DFT results

| formula | symmetry | system | theory | remark | net magnetic moment [μB per atom] | measured |
|---|---|---|---|---|---|---|
| RuCoAl | Cmcm | -0.8% biaxial strain in the (001) plane | PBEsol | - | 0.62 | - |
| MnInCd | Pmmm | - | r2SCAN | - | 0.00 | - |
| FeSbO4 | Cmmm | - | r2SCAN+rVV10 | - | 0.83 | - |
| NaMoTl2F6 | Fm-3m, no. 225 | (111) in-plane biaxial strain of +2%, no out-of-plane cell relaxation | r2SCAN+rVV10 | - | 0.30 | - |
| FePt2Zn | P4/mmm | - | r2SCAN | - | 0.93 | - |
| TiMnGa2 | P4/mmm, no. 123 | - | PBEsol | - | 0.60 | - |
| NiZrF6 | Fm-3m | -1.5% biaxial strain in the (001) plane | HSE06 | - | 0.25 | - |
| Sr2Au2NiO2Se2 | I4/mmm, no. 139 | - | MS-PBEl | - | 0.15 | - |
| Ti5CN4 | P-6m2, no. 187 | - | PBEsol | - | 0.04 | - |
| Cu2MnSiSe4 | I-42m, no. 121 | (001) in-plane biaxial strain of +1.6%, no out-of-plane cell relaxation | r2SCAN+rVV10 | - | 0.62 | - |
| TiNiIrSn | I-4m2, no. 119 | - | HSE06 | - | 0.25 | - |
| NaTlFe2Te4 | C2, no. 5 | - | r2SCAN | doubtful: it relaxed to a cell whose proportions differ from the given one's by over 8% | 0.00 | - |
| NaRhF6 | R-3, no. 148 | - | HISS | - | 0.25 | - |
| RuNiCu | P4mm | - | AM05 | - | 0.08 | - |
| FeN4 (iron tetranitride) | P-1, no. 2 | - | LDA | - | 0.02 | - |
| ScMn2Si2 | I4/mmm | - | r2SCAN | - | 0.89 | - |
| L10 MnPd | P4/mmm, no. 123 | -0.75% uniaxial strain parallel to [110] | LDA (VWN) | - | 0.00 | - |
| NiWO4 (nickel tungstate) | P-1, no. 2 | - | AM05 | not the ground state | 0.33 | - |
| ordered MnSe0.125Te0.875 | P3m1, no. 156 | - | LDA | not the ground state | 2.49 | - |
| Sr2MnZnO2Se2 | Cm | on the lattice of Sr2MnZnO2S2 | PBEsol | - | 0.00 | - |
| Fr2MoCuI6 | Fm-3m | - | PBEsol+SOC | not the ground state | 0.30 | - |
| Co2Pt8ZnCd | I4/mmm, no. 139 | under 10 GPa pressure | rev-vdW-DF2 | - | 0.43 | - |
| LaBiFeAlO6 | R3, no. 146 | - | HSE06 | not the ground state | 0.50 | - |
| gupeiite (triiron silicide) | - | -0.8% uniaxial strain parallel to [001] | MVS | - | 1.79 | unstrained Fe3Si (D0_3, Fm-3m): saturation moment per atom 1.15 μB (polycrystal, 300 K, MPMS magnetometry) |